Simulation summary

Task: estimate the DFT (r2SCAN) result for an O atom (bonded to 3 In and 1 Zn; 2.77 Å from the defect) at interstitial H (charge +1; as a hydroxyl; nearest metals In at 2.6 Å, In at 2.6 Å, In at 2.8 Å, Ga at 3.3 Å and In at 3.3 Å) in InGaZnO4 with an amorphous structure (remark: not checked against measurements; a learned potential made the glass; without the cell's charged background, about 0.2 eV higher per unit of positive charge; with the core hole its sign may differ).
Answer: O 1s binding energy shift without final-state effects, relative to the O average in the defect-free film 0.33 eV and initial-state oxygen 1s core-electron binding energy minus that of the same atom without the defect 0.05 eV

Q: What does DFT (r2SCAN) give for an O atom (bonded to 2 Ga and 1 Zn; 3.75 Å from the defect) at an O vacancy holding one H (charge +1; as H on metal; the missing O was bonded to 3 Ga; nearest metals Ga at 1.7 Å, Ga at 1.8 Å, Ga at 2.2 Å, Ga at 3.5 Å and Ga at 3.5 Å) in non-crystalline Ga-Zn oxide of metal composition Ga:Zn = 5:1 (remark: not checked against measurements; a learned potential made the glass; without the cell's charged background, about 0.2 eV higher per unit of positive charge; with the core hole its sign may differ)?
A: The O 1s binding energy shift without final-state effects, relative to the O average in the defect-free film is 0.23 eV and the initial-state oxygen 1s core-electron binding energy minus that of the same atom without the defect is 0.06 eV.